Calculated properties

HSE run on Mg6Y2Zr [P6/mmm], (11-20) surface, 8.9 Å film finished: work function = 3.73 eV
r²SCAN run on TiSe (110) [Pnma, orthorhombic], slab thickness = 6.0 Å finished: work function = 3.87 eV
r²SCAN run on Y4Zn3Al (10-10) [R-3m, rhombohedral], slab thickness = 4.3 Å finished: work function = 3.22 eV
GGA-PBEsol run on ScZrSi (100) [P4/nmm, tetragonal], slab thickness = 12.0 Å finished: work function = 3.42 eV
DFT-LDA run on Co2Pt2NiAl (110) [P4mm, tetragonal], slab thickness = 3.8 Å finished: work function = 5.04 eV
HSE run on Ca2PdCuAl4 (010) [Amm2, orthorhombic], slab thickness = 4.2 Å finished: work function = 3.09 eV
N12 run on AgIn4 (001) [I4/m, tetragonal], slab thickness = 7.3 Å (remark: doubtful: the cell's symmetry or starting geometry may have kept it from a lower structure) finished: work function = 3.77 eV
HSE run on Hf2Fe3Sn (10-10) [P63/mmc, hexagonal], slab thickness = 13.1 Å (remark: doubtful) finished: work function = 3.87 eV